DFT results

surface reaction CH3CH2I_ads → C2H5_ads + I_ads on Mo(110) with 10.7 × 10¹⁴ cm⁻² of preadsorbed F, 1.12 nm² cell by harmonic transition-state theory on r2SCAN+rVV10//rev-vdW-DF2 (remark: the same calculation in rev-vdW-DF2 missed its lab check on clean surfaces' barriers; the layer has a lower arrangement that the search missed; the layer rearranges into a higher form than its reference, and a lower one may exist; any barrier to entering the layer is left out; further bonds break past the saddle) -> log10(reaction probability per collision from the gas) at 300 °C, site blocking by the layer ignored 0.0